Simulation summary

At the HSE06 on r2SCAN geometries level, a Ga atom (with a share of the trapped electrons; neighbours O at 1.88, 1.89 and 2.04 Å; nearest metal Zn at 2.87 Å; 1.6 Å from the defect) at an O vacancy (charge 0; the missing O was bonded to 1 In, 2 Ga and 1 Zn; nearest metals Ga at 1.6 Å, In at 2.1 Å, Ga at 2.2 Å, Zn at 2.5 Å and Ga at 2.9 Å) in low-density a-InGaZnO$_4$ model with ρ = 4.75 g·cm⁻³ (remark: such values missed their lab check; a learned potential made the glass; the sign means little, as η is near 1) shows a quadrupole coupling C_Q of ⁷¹Ga of 24.0 MHz and a field-gradient asymmetry η of 0.99.